Task: estimate the HSE06 result for B3AlN3As [No. 38] (at a pressure of 1.5 GPa).
Answer: density of states within about 0.2 eV of the Fermi level 0.072 states/eV per atom

Task: estimate the r2SCAN-L result for WTi2Al [P42/mmc] (on the lattice of WMo2Al).
Answer: density of states within about 0.2 eV of the Fermi level 1.380 states/eV per atom

Task: estimate the HSE06 result for η-AuSn4 [No. 68] (biaxially strained by +1.6% in the (010) plane).
Answer: density of states within about 0.2 eV of the Fermi level 0.397 states/eV per atom, energy relative to the unstrained cell 2.816 meV/atom and mean in-plane stress, positive in tension 1.195 GPa

Task: estimate the HSEsol result for ZrRuAuZn [No. 119].
Answer: density of states within about 0.2 eV of the Fermi level 0.298 states/eV per atom and mean Fermi velocity 7.517 10⁵ m/s